Sr6TiIr2O12 (space group C2/m) was studied in HSE06, where its max. abs. magnetic moment per Ir atom (within atomic spheres) equals 0.48 μ_B and its max. abs. magnetic moment per O atom (within atomic spheres) equals 0.25 μ_B. FeB-type TiSi (space group Pnma) was studied in r2SCAN, where its mean atoms-in-molecules (AIM) basin volume for Ti equals 10.6 Å3 and its mean atoms-in-molecules (AIM) basin volume for Si equals 18.9 Å3.